{"formula": "trigonal Rh2Cu intermetallic", "sg": "P-3m1, no. 164", "case": "neutral Rh monovacancy (VRh), 27-atom simulation cell", "xc": "HSE12s", "density of states within about 0.4 eV of the Fermi level [states/eV per atom]": 0.717}